HSE06 on r2SCAN+rVV10 geometries predicts that Y-doped monoclinic HfO₂ (P21/c) with Y on 6.25% of cation sites and charge-compensating vacancies on 1.56% of O sites (coherent with the (001) plane of the polar phase at +1% biaxial strain, in its own most stable orientation, one SQS supercell (Hf₃₀Y₂O₆₃)) (remark: not checked against measurements) has a total energy difference with respect to the Pca2_1 ferroelectric film of -51.0 meV per formula unit.
DFT (LDA) predicts that the P21/c monoclinic phase of HfO₂ with C dopants at 1.56% of anion sites and charge-neutralizing O vacancies at 1.56% of sites (fully relaxed Hf₃₂CO₆₂ supercell) has a ⟨ε^S⟩, static relative permittivity of 17.4, a lowest principal clamped static permittivity ε^S of 14.7, an intermediate principal clamped static permittivity ε^S of 18.2 and a largest principal static relative permittivity ε^S of 19.4.
DFT-HSE06 gives a pair made of a C dopant on an O site and a Ga dopant on a Zr site in monoclinic ZrO₂ (space group P2₁/c, no. 14) (charge +2, spin 1/2, on the O site with 3 Zr at a mean 2.09 Å, about C1 symmetry, nucleus: O with 1 C at 1.34 Å and 2 Zr at 2.10 to 2.40 Å, 1.34 Å from the atom with the most spin) a ¹⁷O principal hyperfine coupling constant (smallest in magnitude) of 7.18 MHz, an oxygen-17 hyperfine interaction tensor eigenvalue with the middle absolute value of 8.45 MHz, a ¹⁷O HFC principal value A_ii (greatest in magnitude) of -49.5 MHz and an A_iso^core(¹⁷O) of 14.9 MHz.
DFT-HSE06 predicts that interstitial C near the interface of nitrided SiO2 on 4H-SiC(11-20) (0.1 Å into the amorphous SiO2 from interface 2, bonded to 1 H + 1 N + 1 Si at charge +2, bonded to 1 O + 2 Si at charge -2) (remark: one site in one model; shallow levels aren't counted; the defect moves or rebonds away from this site) has a trap charge state in equilibrium with E_F at E_v of 4H-SiC of 2 e and an equilibrium defect charge with E_F aligned to the bottom of the conduction band of 4H-SiC of 0.00 e.
r2SCAN+rVV10 + harmonic transition-state theory on rescaled r2SCAN geometries and vibrations gives O migration by the interstitial mechanism in MoP (space group P-6m2) (in the fastest direction, nearly isotropic, under 1 bar of O2, as if the solution stayed dilute and no compound formed) (remark: not checked against measurements) a common logarithm of the permeability coefficient in atoms per metre per second at 100 °C of -16.2, a common logarithm of the permeability coefficient in atoms per metre per second at 400 °C of -0.8 and a common logarithm of the permeability coefficient in atoms per metre per second at 800 °C of 6.4.
LAK on r2SCAN geometries gives an O atom (bonded to 1 In and 3 Zn; 3.10 Å from the defect) at interstitial H (charge -1; as a hydroxyl; nearest metals In at 2.6 Å, In at 2.6 Å, Zn at 2.8 Å, In at 2.9 Å and Zn at 3.1 Å) in amorphous 2:1:2 indium-gallium-zinc oxide (remark: such values missed their lab check; a learned potential made the glass; it may ionize in a larger cell; metals trap two of the electrons, and in HSE06 such forms are almost never as stable as charge +1) a ¹⁷O quadrupolar coupling constant C_Q of 3.85 MHz.
scalar-relativistic LDA predicts that an isolated pair of neutral Re and Os atoms (lowest electronic state found, relative to the separate atoms) (remark: not checked against measurements; lacks spin-orbit coupling, which matters here) has a V(r = 1.1 Å) of 166.3 eV, a V(r = 1.2 Å) of 97.89 eV, a V(r = 1.3 Å) of 55.59 eV, a V(r = 1.4 Å) of 29.62 eV, a V(r = 1.5 Å) of 13.79 eV and a V(r = 1.6 Å) of 4.283 eV.
LC-ωPBE-D3(BJ)/SMD//B3LYP-D4 gives the aqueous oxidation of the Si-H bond of Si-H at a corner of a ten-atom cage cut from silicon and capped with H, as on a (111) face (a cluster model of silicon) by H2O2 with F⁻ (3 further explicit waters, etchant at 1 mol/L, its parts already together, multistep oxidation) (remark: this method missed its lab check; the change with temperature is unreliable) a log10 of the per-bond transition state theory rate in s⁻¹ at 80 °C with 1 M preformed etchant complex of -11.8.
DFT-r2SCAN gives Si on Ga's site next to Si on Ga's site in zinc-blende GaP (space group F-43m) (charge 0, Cs symmetry, local vibrational mode: the highest of 6, shared by the defect's Si and Si) (remark: the structure may be metastable in r2SCAN) a harmonic isotope shift for ²⁸Si → ³⁰Si at both Si atoms of the defect of -10.0 cm^-1.
r2SCAN+rVV10 gives Ba+Nb co-substituted HfO₂ with the tetragonal P42/nmc structure (cation-site fractions: 6.25% Ba, 12.5% Nb) (unstressed, disorder represented by a single Hf₂₆Nb₄Ba₂O₆₄ quasirandom cell) (remark: the tetragonal cell is distorted, and is tetragonal only on average) a density of 9.433 g/cc.
DFT-r2SCAN gives a Ga atom (bonded to 4 O; 3.91 Å from the defect) at interstitial H (charge +1; as a hydroxyl; nearest metals Ga at 2.3 Å, Ga at 2.5 Å, Ga at 2.5 Å, Ga at 2.9 Å and Zn at 3.0 Å) in amorphous 2:3:1 indium-gallium-zinc oxide (remark: such values missed their lab check; a learned potential made the glass; includes a lasting rearrangement of the glass) a ⁷¹Ga NMR quadrupolar coupling parameter C_Q of -16.6 MHz and a quadrupolar asymmetry parameter η_Q of 0.39.
HSE06-D3(BJ)//r2SCAN+rVV10 with a ωB97M-V cluster correction predicts that the etch step (*O)3Si(NH2) + HF(g) + H2O(g) → (*O)2SiF(NH2) + *OH + H2O(g) (HF breaking the Si-O back bond, with H2O as the proton's relay) on low-cristobalite SiO₂(101) with 4.9 NH₂ per square nanometre (cell area 1.63 nm²) (remark: not checked against measurements; the surface is metastable, as it has a lower form) has an energy of co-adsorption of both molecules prior to reaction (exothermic negative) of -1.21 eV, an energy of the separated products relative to the separated reactants of 0.50 eV and a reaction energy from separated reactants to adsorbed products of -0.13 eV.
DD-r2SCAN gives a W dopant on a Hf site in ferroelectric orthorhombic HfO₂ (net spin moment: 1 μB for charge -3, 0 μB for charge -4) (remark: such barriers missed their lab check, and real ones can be far lower) an electron capture barrier E_b (classical, CCD, initial charge state q = -3) of 0.01 eV and a Marcus barrier for electron capture in charge state -3 of 0.01 eV.
rev-vdW-DF2 gives an ordered monolayer of the phosphonic acid C6H2F5O3P (R-PO(OH)2 → RPO3H* + ½ H2, R = pentafluorophenyl) on bare NiAl(110) surface (2-molecule cell, 4.33 molecules/nm²) (remark: this kind of calculation missed its lab check; such tilts were far too large) a mean chain tilt from the substrate normal of 22.5 deg.
PBEsol on rescaled r2SCAN geometries predicts that a freestanding 4.03-nm-thick (110)-oriented thin film of OsAl (space group Pm3̄m, no. 221) (19-layer slab at 300 K, current in the [11̄0] direction) (remark: not checked against measurements) has a conductance per unit width in the ballistic limit of 47.9 G₀/nm, an area-normalized ballistic conductance of 0.923 ×10¹⁵ S/m², a ballistic conductance per area normalized to the bulk value of 0.673 and a (σ/τ)/(σ/τ)_bulk at equal constant τ of 0.532.
DFT-HSE06 predicts that a Sb dopant on a Zn site in MgZn₃Se₄ (space group P4̄3m, no. 215) (ordered compound, μ_i set to the pure elements) (remark: not checked against measurements) has an E_f(q = -1, E_F = E_VBM) of 5.94 eV.
LAK on r2SCAN geometries gives an In atom (bonded to 5 O at 2.05 to 2.41 Å) in amorphous In-Ga oxide (In:Ga = 2:1) (defect-free, quenched sample 3) (remark: such values missed their lab check, which had only other elements; a learned potential made the glass) a ¹¹⁵In NMR quadrupolar coupling parameter C_Q of -336 MHz.
r2SCAN ΔSCF on r2SCAN+rVV10 geometries gives a Br atom (bonded to Ga; accepting 2 H bonds from O; one of 3 alike) of intact adsorbed GaBr3 on surface-hydroxylated (0001) α-Al₂O₃ (areal density of bridging OH = 15.3 nm⁻²) (at a coverage of 0.73/nm²) (remark: not checked against measurements) a chemical shift ΔE_b of the bromine 3d5/2 binding energy relative to bromine bonded to gallium in GaBr₃ vapour of -2.43 eV, an initial-state contribution to the bromine 3d5/2 chemical shift from bromine bonded to gallium in GaBr₃ vapour of -1.56 eV and a final-state contribution to the Br 3d5/2 core-level shift relative to Br bonded to Ga in gas-phase GaBr₃ of -0.87 eV.
LC-ωPBE-D3(BJ)/SMD//B3LYP-D4 predicts that Ge–Si bond cleavage in GeH(OH)₂-SiH₃ (a cluster model of SiGe) by NH₂O⁻ in aqueous solution (3 additional explicit H₂O, etchant at 1 mol L⁻¹, associative reaction path) (remark: this method missed its lab check) has a Gibbs free energy change from the separated reactants to the product complex at 25 °C of -12.2 kJ mol⁻¹.
HSE06 on r2SCAN geometries gives 2H-CdSe (P6₃mc) with I substituting for 2.78% of the Se, 4.9×10²⁰ cm⁻³ (periodically arranged neutral impurities, cell dimensions from r2SCAN+rVV10 for the undoped crystal, no spin-orbit interaction) (remark: not checked against measurements) a doped-to-undoped band velocity ratio at the Fermi surface, corrected for supercell band folding of 1, a Bloch spectral weight of the unfolded band at the Fermi level E_F of 99 %, an iodine admixture in the band at the Fermi energy of 1.2 % and a projected weight of the undoped band on the atom to be replaced, at the Fermi surface of 1.5 %.
rev-vdW-DF2 gives Ru(Me-amd)2(CO)2 adsorbed on Ru(10-15) precovered with 17.7 Si per nm² (1.69 nm² cell, Me-amd: N,N'-dimethylacetamidinate) (remark: the layer is metastable) a q_ads (Bader) of -0.53 e, a ΔWF on adsorption of -0.88 eV and a maximum harmonic vibrational wavenumber of the adsorbate of 3069 cm^-1.
r2SCAN+rVV10 predicts that MoO₂Cl₂ on clean Ge(111)-(2×2) with adatoms and rest atoms (molecular adsorbate, areal density 0.60 nm⁻²) (remark: partly dissociated, with a bond stretched by over 18%; a bond of the surface opens) has a shortest interfacial Mo-Ge bond, adsorbate Mo to substrate Ge of 2.59 Å, a shortest interfacial Cl-Ge bond, adsorbate Cl to substrate Ge of 2.49 Å, a shortest interfacial O-Ge bond, adsorbate O to substrate Ge of 1.96 Å, a largest adsorption-induced change in Mo-O bond length of 0.395 Å and a largest adsorption-induced change in Mo-Cl bond length of 0.193 Å.
RPBE//r2SCAN+rVV10 predicts that the etch step (*C)3Si• + Cl2(g) → (*C)3SiCl + Cl(g) (the dangling bond taking Cl from Cl2) on H-terminated 4H-SiC(0001) (one H per surface Si atom) (cell area 0.98 nm²) (remark: not checked against measurements; on the hexagonally stacked one of this polytype's two terraces) has an E_des of the gaseous product of 0.11 eV.
r2SCAN ΔSCF predicts that a Zn atom (neighbours O at 1.92 and 2.05 Å; H at 1.77 Å; nearest metal Zn at 2.35 Å; 1.53 Å from the defect) at an O vacancy with one H 2.6 Å away (charge -1; as H on metal; the missing O was bonded to 1 Ga and 2 Zn; the metals nearest to the vacant site are Zn at 1.4 Å, Zn at 1.5 Å, Zn at 1.8 Å, Ga at 2.5 Å and Zn at 2.9 Å) in amorphous ternary oxide containing gallium and zinc in a mole ratio of 1 to 5 (remark: not checked against measurements; a learned potential made the glass; it may ionize in a larger cell; metals trap two of the electrons, and in HSE06 such forms are almost never as stable as charge +1; without the cell's charged background, about 0.2 eV higher per unit of positive charge) has a XPS chemical shift ΔE_b of the Zn 2p level relative to its mean in the defect-free film of 0.41 eV.
DFT-r2SCAN predicts that polar orthorhombic (Pca21) Hf0.25Zr0.75O2 with Ge on 3.12% of the cation sites (stress-free, one quasi-random Zr24Hf7GeO64 cell, uniform polarization reversal with oxygen crossing the cation planes, through Pbcm) (remark: the same calculation in r2SCAN+rVV10 missed its lab check; real films switch at far lower fields) has an intrinsic coercive field for forward switching, from the steepest slope of the energy path of 15.9 MV/cm and an intrinsic coercive field from the maximum slope of the switching path, backward of 16.0 MV/cm.
ωB97M-V/SMD//B3LYP-D4 with no outer waters gives the aqueous conversion of [Pb(C6H5O2)(H2O)2]⁺ (distorted seesaw, singlet, ligand bound by 1 phenolic O and 1 phenolic OH, protonated at coordinated phenolic O) to [Pb(C6H5O2)(H2O)3]⁺ (seesaw, singlet, ligand bound by 1 phenolic O, protonated at phenolic O) (balanced by liquid water; ligand, in any protonation state: catecholate) (remark: not checked against measurements) a ΔG° at 25 °C of 16.4 kJ mol⁻¹.
DFT-HSE06 predicts that a Ni dopant on a Ti site in rutile (TiO₂) (charge -2, spin 1, about D2h symmetry, nucleus: Ni with 6 O at 2.04 to 2.05 Å, part of the defect and with the most spin) (remark: transition-metal guests' couplings missed their lab check; the orbital term is left out, and may be large) has a b(⁶¹Ni) (A∥ = a_iso + 2b) of -4.33 MHz.
r2SCAN ΔSCF on r2SCAN+rVV10 geometries predicts that a surface Zn atom (bonded to 3 O; 1.4 Å below the adsorbate-free surface's top heavy atom) beside reacted SiH3(NiPr2) (split into C6H16NSi (on O) and H (on Zn)) on hydroxylated (0001) slab of wurtzite ZnO (bridging OH: 5.6 nm⁻²) (at a coverage of 0.92/nm²) (remark: its lab check passed, but had no case like this; the slab has an unscreened polarization field; the slab's own field lowers the top's lines by roughly 0.2 eV against the substrate's; other products may be lower) has a ΔBE(Zn 2p3/2) vs. the substrate peak of 0.87 eV and an initial-state Zn 2p3/2 chemical shift referenced to the substrate signal of 0.96 eV.
LAK with a full core hole on r2SCAN geometries predicts that an O atom (neighbours Ga at 1.84 Å (which has 4 O), Ga at 1.86 Å (4 O), Zn at 1.91 Å (4 O)) in amorphous ternary oxide containing gallium and zinc in a mole ratio of 2 to 1 (pristine structure from quench run 1, 1 eV line broadening, absolute energy scale set by the measured peak of ZnO) (remark: not checked against measurements; a learned potential made the glass) has a X-ray absorption cross section at the single peak of the oxygen K edge of 1.21 Mb.
r2SCAN on r2SCAN+rVV10 geometries predicts that an O atom (bonded to N, and to Al of the surface) of intact adsorbed N2O on bare Al(111) (coverage 0.91 per nm²) (remark: at best metastable, as a reacted form is lower) has a Q_Bader of O (ground state) of -0.79 e, a final-state partial charge on O from Bader analysis, including the charge of the core hole of -0.58 e and an extra electrons in the adsorbate's Bader volumes with the core hole relative to the ground state (overestimate of charge transfer) of 0.85.
DFT-r2SCAN gives SrF₂ (space group Fm3̄m, no. 225) (fluorite structure, uniaxial tension along [100], all other stress components relaxed) an ε_trans along [010] at ε_axial = +15% of -3.2 %.
DFT-r2SCAN predicts that substitutional C on the O site near the amorphous Al₂O₃/bixbyite In₂O₃(001) interface (in the bixbyite In₂O₃ region, d = 2.5 Å from interface 1) (remark: one site in one model; includes a wider rearrangement of the stack; the same calculation in HSE06 missed its lab check) has a +4/+2 thermodynamic transition level with respect to the VBM of bixbyite In₂O₃ of 1.50 eV.